Simulation summary

Formula & Symmetry & System & Theory & Remark & Result \\
\hline
Ba$_8$Pt$_3$Pd$_2$ & #12 & Pd$_{Pt}^{0}$ (site 2 of 2), 26-site supercell & DFT-HSE06 & - & density of states within about 0.4 eV of the Fermi level 0.448 states/eV per atom \\
VCoSi & #189 & - & mBEEF & - & density of states within about 0.4 eV of the Fermi level 0.667 states/eV per atom; spin polarisation near the Fermi level 12.16 %; largest spin moment on one atom 0.986 μB \\
V$_2$Ir$_9$Zn & #123 & - & HISS & - & density of states within about 0.4 eV of the Fermi level 0.488 states/eV per atom \\
TiPtS$_4$ & #164 & Ta$_{Ti}$, 1 out of 4 & GFN1-xTB (tight binding) & doubtful: it relaxed to a cell whose proportions differ from the given one's by over 8% & density of states within about 0.4 eV of the Fermi level 0.870 states/eV per atom \\
LaFeGe$_2$ & #11 & - & HISS & - & density of states within about 0.4 eV of the Fermi level 0.348 states/eV per atom \\
Ba6RhPd2Au & R3 & - & DFT-PBEsol & - & density of states within about 0.4 eV of the Fermi level 0.605 states/eV per atom \\
Co$_2$Al$_3$Si & #227 & C$_{i}^{0}$, 24-site supercell & DFT (LDA) & - & density of states within about 0.4 eV of the Fermi level 0.455 states/eV per atom \\
MgPd$_4$Zn$_3$ & #123 & Pd$_{Zn}^{0}$ (site 2 of 3), 32-site supercell & DFT-PBEsol & - & density of states within about 0.4 eV of the Fermi level 0.217 states/eV per atom \\
Nb2Mo3S7Se3 & Cm & - & TM & - & density of states within about 0.4 eV of the Fermi level 0.270 states/eV per atom \\
Zr$_6$GaAl & #187 & Vac$_{Zr}^{0}$ (site 2 of 2), 24-site supercell & DFT (LDA) & - & density of states within about 0.4 eV of the Fermi level 0.996 states/eV per atom \\
RuGa & #123 & In$_{Ga}$, -1.5% equibiaxial strain parallel to (001), In doping level 6.25% & DFT-PBEsol & - & density of states within about 0.4 eV of the Fermi level 0.825 states/eV per atom \\
Y$_3$Pt$_2$Si$_3$ & #63 & As$_{Si}$ (9-fold site), 1 out of 18 & DFT-PBEsol & - & density of states within about 0.4 eV of the Fermi level 0.448 states/eV per atom \\
MgAu6Zn5 & C2/m & neutral C interstitial, 24-atom cell & DFT-PBEsol & - & density of states within about 0.4 eV of the Fermi level 0.269 states/eV per atom \\
Zr$_2$ScPt$_3$Zn$_3$ & #38 & - & DFT-r2SCAN & - & density of states within about 0.4 eV of the Fermi level 0.642 states/eV per atom; shear modulus (Hill average) 41.65 GPa; Young's modulus (Hill average) 114.3 GPa; energy of mixing from ScPtZn and ZrPtZn in the P-62m structure 3.105 meV/atom; Poisson's ratio (Hill average) 0.372; longitudinal speed of sound in a polycrystal 4.358 km/s \\
TiAlCu6 & Pmm2 & - & DFT (LDA) & - & density of states within about 0.4 eV of the Fermi level 0.461 states/eV per atom \\
MoO$_8$TiV$_2$ & Immm & P on the O site (next to 1 Mo, 1 Ti and 1 V), 1 in 24 & DFT-PBEsol & - & density of states within about 0.4 eV of the Fermi level 0.458 states/eV per atom; spin polarisation near the Fermi level 46.40 %; net spin moment of the cell 8.79 μB; largest spin moment on one atom 1.260 μB \\